## amorphous InGaZnO4, O atom (bonded to 2 In, 1 Ga and 1 Zn; 3.60 Å from the defect) at an O vacancy holding two H (charge +2; as one H on metal and a hydroxyl; the missing O was bonded to 2 In and 1 Ga; nearest metals Ga at 1.8 Å, In at 2.1 Å, In at 3.0 Å, Ga at 3.7 Å and Ga at 3.7 Å)
LAK on r²SCAN geometries results
remark: such values missed their lab check; a learned potential made the glass
¹⁷O quadrupolar coupling constant C_Q: 2.88 MHz